Formula & Space group & Functional & Result \\
\hline
Ag3Au8Zn2 & Cmmm & r2SCAN & worst-axis ρ$_{0λ}$ 17.6 ×10⁻¹⁶ Ω m² \\
La2PdSe3 & Pnma & r2SCAN+rVV10 & nearest-neighbour Pd–Se distance 2.53 Å; nearest-neighbour La–Se distance 2.98 Å \\
dimolybdenum carbide (Mo$_{2}$C) & No. 58 & r2SCAN & 4d orbital population per Mo atom (occupied states) 5.1; molybdenum 4d band centre (filled states only, Fermi level at zero) -3.42 eV; 2p orbital population per C atom (occupied states) 3.2; carbon 2p band centre (filled states only, Fermi level at zero) -5.47 eV \\
YCu3Si2 & C2/m & r2SCAN & 11 component of the elastic stiffness tensor in Voigt notation 196 GPa; 12 component of the elastic stiffness tensor in Voigt notation 82.7 GPa; 13 component of the elastic stiffness tensor in Voigt notation 107 GPa; 22 component of the elastic stiffness tensor in Voigt notation 205 GPa; 23 component of the elastic stiffness tensor in Voigt notation 78.1 GPa; 33 component of the elastic stiffness tensor in Voigt notation 182 GPa \\
Cs4IrO4 & I4/m & r2SCAN+rVV10 & magnetization M 0.0 μB per atom \\
K$_{3}$Th$_{2}$PuSe$_{6}$ & No. 12 & r2SCAN+rVV10 & cell volume per atom 30 Å³ per atom \\
La$_{3}$Au$_{4}$Al$_{4}$ & No. 71 & r2SCAN & La 5d PDOS at E$_{F}$ (states/eV/La atom) 0.99; La 4f PDOS at E$_{F}$ (states/eV/La atom) 0.11; Au 5d PDOS at E$_{F}$ (states/eV/Au atom) 0.096; Al 3p PDOS at E$_{F}$ (states/eV/Al atom) 0.61 \\
Cr$_{3}$Mn$_{2}$N & No. 76 & r2SCAN & ΔH$_{f}$ -0.1 eV/atom \\